DFT results

Zr4Ge3Si5 (302) (Amm2, no. 38) was studied in r²SCAN, where its surface formation energy equals 1.4 J m-2.
Ba2Pt (P-3m1) was studied in r2SCAN+rVV10, where its magnetization M equals 0.0 μB/atom.